transition-state theory on rev-vdW-DF2//r²SCAN+rVV10 (no better than guessing on published processes) predicts that the initial uptake of RuO4 after the inhibitor isopropanol (100 Pa; a full layer wherever it stays) on clean TiN(100) slab versus an a-Si3N4 slab with mixed termination (4.3 NH2 + 4.3 NH per nm²) (partial pressure of the precursor: 10 Pa) (remark: this method missed its lab check on sticking probabilities; first steps on ideal surfaces, not a film's selectivity; one patch of a glass that a learned potential made; the limits are for a further step that takes 1 s or no time; the slab has a lower form; this approach missed its lab check on selectivity; uptake on Si3N4 is rough; uptake on TiN(100) is rough) has a lower limit of log10 of the uptake rate on TiN(100) over that on Si3N4 (350 °C) of 7.8 and a upper limit of log10 of the uptake rate on TiN(100) over that on Si3N4 (350 °C) of 10.1.